First-principles data

crystal  case  theory  remark  result
OH-terminated amorphous SiO2 (4.1 OH nm⁻²)  MoCl5 adsorbed on a full inhibitor layer of butyltrihydroxysilane (bound by Si(nBu)(OH)3 + H* → SiC4H11O2* + H2O; 2.8 per nm²), 1.45 nm² supercell  transition-state theory on optB88-vdW//r2SCAN+rVV10  not checked against measurements; one patch of a glass that a learned potential made; the slab has a lower form; with estimated vibrations  Arrhenius desorption activation energy of the intact molecule at 400 °C 1.22 eV; log10(k_des/s⁻¹) for molecular desorption at 250 °C 5.7; log10(k_des/s⁻¹) for molecular desorption at 400 °C 8.3; log10(k_des/s⁻¹) for molecular desorption at 550 °C 10.0
Ru(0001) (clean surface)  dicarbonyl(cyclopentadienyl)(ethyl)ruthenium adsorbed on a full inhibitor layer of acetylacetone (enol) (bound by Hacac → C5H7O2* + ½ H2; 2.5 per nm²), less one molecule per cell,, 1.57 nm² supercell  transition-state theory on optB88-vdW//r2SCAN+rVV10  not checked against measurements; it binds more strongly between the inhibitors; rates may be too high at low temperature; with estimated vibrations  Arrhenius desorption activation energy of the intact molecule at 250 °C 0.88 eV; log10(k_des/s⁻¹) for molecular desorption at 150 °C 7.5; log10(k_des/s⁻¹) for molecular desorption at 250 °C 9.5; log10(k_des/s⁻¹) for molecular desorption at 350 °C 10.8
a-Si3N4 slab terminated by NH2 (4.3 nm⁻²) and NH (4.3 nm⁻²)  (cyclopentadienyl)tris(dimethylamido)hafnium adsorbed on a full inhibitor layer of 1,2,4-triazole (bound by triazole + NH2* → C2H2N3* + NH3; 3.4 per nm²), less one molecule per cell,, 1.16 nm² supercell  transition-state theory on r2SCAN+rVV10  not checked against measurements; one patch of a glass that a learned potential made; the slab has a lower form; with estimated vibrations  Arrhenius desorption activation energy of the intact molecule at 250 °C 1.04 eV; log10 of the pre-exponential factor for molecular desorption in s⁻¹ at 250 °C 19.1; log10(k_des/s⁻¹) for molecular desorption at 150 °C 6.7; log10(k_des/s⁻¹) for molecular desorption at 250 °C 9.1; log10(k_des/s⁻¹) for molecular desorption at 350 °C 10.7
W(110) (clean surface)  HfCl4 adsorbed on a full inhibitor layer of (dimethylamino)dimethyl(octyl)silane (bound by SiMe2(nOct)(NMe2) → SiC11H26N* + CH3*; 1.3 per nm²), less one molecule per cell,, 1.48 nm² supercell  transition-state theory on rev-vdW-DF2//r2SCAN+rVV10  not checked against measurements; with estimated vibrations  Arrhenius desorption activation energy of the intact molecule at 250 °C 2.17 eV; log10(k_des/s⁻¹) for molecular desorption at 150 °C -7.6; log10(k_des/s⁻¹) for molecular desorption at 250 °C -2.6; log10(k_des/s⁻¹) for molecular desorption at 350 °C 0.7
OH-terminated amorphous HfO2 (6.7 OH nm⁻²)  tetrakis(dimethylamido)hafnium adsorbed on a full inhibitor layer of ethanol (bound by EtOH + OH* → C2H5O* + H2O; 5.9 per nm²), 1.19 nm² supercell  transition-state theory on ωB97M-V//r2SCAN+rVV10  not checked against measurements; one patch of a glass that a learned potential made; with estimated vibrations  Arrhenius desorption activation energy of the intact molecule at 250 °C 0.86 eV; log10(k_des/s⁻¹) for molecular desorption at 150 °C 8.8; log10(k_des/s⁻¹) for molecular desorption at 250 °C 10.8; log10(k_des/s⁻¹) for molecular desorption at 350 °C 12.1
OH-terminated amorphous Al2O3 (7.2 OH nm⁻²)  Mo(CO)6 adsorbed on a full inhibitor layer of CF3COOH (bound by CF3COOH + OH* → C2O2F3* + H2O; 3.6 per nm²), less one molecule per cell,, 1.11 nm² supercell  transition-state theory on rev-vdW-DF2//r2SCAN+rVV10  not checked against measurements; one patch of a glass that a learned potential made; the slab has a lower form; with estimated vibrations  Arrhenius desorption activation energy of the intact molecule at 250 °C 0.73 eV; log10(k_des/s⁻¹) for molecular desorption at 150 °C 8.0; log10(k_des/s⁻¹) for molecular desorption at 250 °C 9.7; log10(k_des/s⁻¹) for molecular desorption at 350 °C 10.8
Mo(110) (clean surface)  ethanol adsorbed, 1.12 nm² supercell  transition-state theory on optB88-vdW//r2SCAN+rVV10  not checked against measurements  Arrhenius desorption activation energy of the intact molecule at 250 °C 0.86 eV; log10(k_des/s⁻¹) for molecular desorption at 150 °C 6.4; log10(k_des/s⁻¹) for molecular desorption at 250 °C 8.4; log10(k_des/s⁻¹) for molecular desorption at 350 °C 9.7; log10(k_des/s⁻¹) for molecular desorption at 450 °C 10.6